Calculated properties

Formula, Symmetry, Case, Theory, Remark, Result
Pb₂GeSn, No. 156, -, GGA-PBEsol, -, density of states within about 0.2 eV of the Fermi level 0.577 states/eV per atom; mean Fermi velocity 7.397 10⁵ m/s
Hf₂ZrSe₃Te₃, No. 156, "biaxial ε∥ = +1%, (0001) plane", DFT-LDA, -, density of states within about 0.2 eV of the Fermi level 0.227 states/eV per atom
RhO2, P42/mnm, +1.5% uniaxial strain along [110], r²SCAN, -, density of states within about 0.2 eV of the Fermi level 0.605 states/eV per atom
FeCoPt, C2/m, +3% biaxial strain in the (100) plane, GGA-PBEsol, -, "density of states within about 0.2 eV of the Fermi level 0.967 states/eV per atom; spin polarisation near the Fermi level -65.46 %; largest spin moment on one atom 2.788 μB; mean in-plane stress, positive in tension 10.64 GPa"
Pb2CoZnS4, P4/mmm, -, r²SCAN, -, density of states within about 0.2 eV of the Fermi level 0.404 states/eV per atom; spin polarisation near the Fermi level -75.94 %; largest spin moment on one atom 1.840 μB
GaAs (gallium arsenide), No. 194, at p = 1.5 GPa, r2SCAN+rVV10, doubtful: it relaxed to a cell whose proportions differ from the given one's by over 8%, density of states within about 0.2 eV of the Fermi level 0.123 states/eV per atom
PtMoSe₂Te₂, No. 156, -, DFT-LDA, -, density of states within about 0.2 eV of the Fermi level 0.467 states/eV per atom
SnPtTe₄, No. 10, +1% [010] uniaxial strain, PBE+D3(BJ), -, "density of states within about 0.2 eV of the Fermi level 0.367 states/eV per atom; energy relative to the unstrained cell 0.647 meV/atom; uniaxial stress, positive in tension 0.775 GPa"